Computed values

With PBEsol, we obtain for PbZnSe2 [Pmn2_1, #31] a volume of 26.7 Å3/atom.